Simulation summary

Compound & Symmetry & Functional & Remark & Magnetic moment per atom [μB/atom] \\
\hline
NaSnAs & P63mc & DFT (PBE) & - & 0.0 \\
Y2Au5In & R-3m & r2SCAN meta-GGA & - & 0.0 \\
Ti$_{4}$N$_{5}$ & C2/m & DFT (PBE) & - & 0.0 \\
Cs$_{2}$PdC$_{2}$ & P-3m1 & r2SCAN+rVV10 & - & 0.0 \\
Hf2FeP2 & P63/mmc & r2SCAN meta-GGA & - & 0.0 \\
Fe$_{2}$CoIr & P4/mmm & r2SCAN+rVV10 & - & 2.3 \\
Li$_{3}$MnFe$_{2}$F$_{12}$ & I4$_{1}$md & HSE06 hybrid DFT & - & 0.0 \\
SrOs$_{2}$As$_{2}$ & I4/mmm & r2SCAN meta-GGA & - & 0.0 \\
TiFe$_{4}$As$_{2}$ & P4$_{2}$/mnm & r2SCAN meta-GGA & - & 1.3 \\
MgH(BH4) & F222 & r2SCAN meta-GGA & - & 0.0 \\
TiMoBr$_{6}$ & P4$_{2}$/m & r2SCAN+U+rVV10 & the magnetic order is undecided & 0.0 \\
Sm5CuBi3 & P63/mcm & DFT (PBEsol) & 4f moments left out & 0.0 \\
YScAl$_{3}$ & Pmmn & r2SCAN meta-GGA & - & 0.0 \\
Sr$_{2}$CoO$_{3}$F & P-1 & r2SCAN meta-GGA & - & 0.0 \\
CuCoBr4 & P-42c & r2SCAN+rVV10 & the magnetic order is undecided & 0.0 \\
MnRh$_{2}$TeSe$_{3}$ & R-3m & r2SCAN+rVV10 & - & 0.0 \\